Computed values

Calculations on gaseous MoCl(CO)2 (name: dicarbonylchloromolybdenum) with ωB97M-V//ωB97X-D3(BJ) yield a Mo 4d contribution to the orbital occupied by the extra electron at the optimized anion geometry of 53 %, an O 2p contribution to the orbital occupied by the extra electron at the optimized anion geometry of 21 %, a C 2p contribution to the orbital occupied by the extra electron at the optimized anion geometry of 18 %, a Cl 3p contribution to the orbital occupied by the extra electron at the optimized anion geometry of 4 % and an rms radius of the added electron's orbital at the anion equilibrium geometry of 1.8 Å.
With r2SCAN on r2SCAN+rVV10 geometries, we obtain for an N atom (bonded to H and 2 C) of intact adsorbed imidazole on OH-terminated amorphous Al₂O₃ (7.2 OH nm⁻²) (surface concentration Γ = 0.90 nm⁻²) (remark: one small patch, and a learned potential made the glass; the surface is metastable, as it has a lower form) a Bader charge on N in the ground state of -1.33 e, a Bader charge on N in the core-hole state, including the charge of the hole of -1.24 e and an extra electrons in the adsorbate's Bader volumes with the core hole relative to the ground state (overestimate of charge transfer) of 0.10.